Computed values

When an O atom (bonded to 2 In and 2 Ga; 2.62 Å from the defect) at interstitial H (charge -1; as a hydroxyl; nearest metals Ga at 2.4 Å, In at 2.6 Å, In at 2.6 Å, Zn at 3.0 Å and Ga at 3.2 Å) in InGaZnO<sub>4</sub> (amorphous, quench rate = 270 K/ps) is calculated with r²SCAN (remark: such values missed their lab check; a learned potential made the glass; it may ionize in a larger cell; metals trap two of the electrons, and in HSE06 such forms are almost never as stable as charge +1; includes a lasting rearrangement of the glass), the quadrupole coupling C_Q of ¹⁷O is -2.76 MHz and the field-gradient asymmetry η is 0.39.

We ran r²SCAN on an O atom (bonded to 3 In; 1.69 Å from the defect) at interstitial H (charge -1; as a hydroxyl; nearest metals In at 2.6 Å, In at 2.6 Å, In at 2.6 Å, In at 2.7 Å and In at 3.4 Å) in amorphous In-Ga-Zn oxide (In:Ga:Zn = 10:1:1) (remark: such values missed their lab check; a learned potential made the glass; it may ionize in a larger cell; metals trap two of the electrons, and in HSE06 such forms are almost never as stable as charge +1; the sign means little, as η is near 1) and found that its quadrupole coupling C_Q of ¹⁷O is 4.08 MHz and its field-gradient asymmetry η is 0.94.